DFT results

formula; system; method; remark; thermochemical threshold energy at 0 K [eV]
gas-phase dissociative attachment (e + Ni(CO)4 → CO + Ni(CO)3⁻); -; PBE0-D3(BJ)//ωB97X-D3(BJ); "not checked against measurements; the double hybrid and the other functionals disagree"; -0.07
the gas-phase dissociative ionization e⁻ + W(CO)5(N2) → W(CO)5⁺ + N2 + 2 e⁻; -; ωB97M-V//ωB97X-D3(BJ); "not checked against measurements; far from the other functionals"; 8.86
OH⁻ formation from ZnF(OH) by gas-phase DEA with loss of neutral ZnF; -; r2SCAN-D4//ωB97X-D3(BJ); not checked against measurements; 2.40
the gas-phase ion-pair formation e⁻ + CF2=C=CF2 → C3F3⁺ + F⁻ + e⁻; parent molecule: tetrafluoroallene; CCSD(T)//ωB97X-D3(BJ); not checked against measurements; 9.84
gas-phase dissociative ionization e⁻ + Si(O)MeF → SiMeF + O⁺ + 2 e⁻; -; B2GP-PLYP-D3(BJ)//ωB97X-D3(BJ); not checked against measurements; 19.88
gas-phase dissociative ionization e⁻ + SeCl(OiPr) → Se(OiPr) + Cl⁺ + 2 e⁻; -; CCSD(T)//ωB97X-D3(BJ); not checked against measurements; 15.51
gas-phase dissociative ionization e⁻ + InCl2(NMe2) → InCl(NMe2)⁺ (as loosely held pieces) + Cl + 2 e⁻; -; CCSD(T)//ωB97X-D3(BJ); not checked against measurements; 9.00
the gas-phase dissociative electron attachment e⁻ + SnMe2Br2 → SnMeBr2⁻ + CH3; -; r2SCAN-D4//ωB97X-D3(BJ); not checked against measurements; -0.51
NCO⁻ formation from Hf(NCO)2 by gas-phase DEA with loss of neutral Hf(NCO); -; ωB97M-V//ωB97X-D3(BJ); not checked against measurements; 1.85
gas-phase ion-pair dissociation e⁻ + TaBr5 → TaBr4⁺ + Br⁻ + e⁻; -; r2SCAN-D4//ωB97X-D3(BJ); not checked against measurements; 6.43
SiCl2(OCH2CF3) + Cl⁻ channel of DEA to gaseous SiCl3(OCH2CF3); -; r2SCAN-D4//ωB97X-D3(BJ); not checked against measurements; 1.08
gas-phase dissociative ionization e⁻ + pyrrolidine → NC4H8⁺ (rearranged) + H + 2 e⁻; -; PBE0-D3(BJ)//ωB97X-D3(BJ); -; 8.96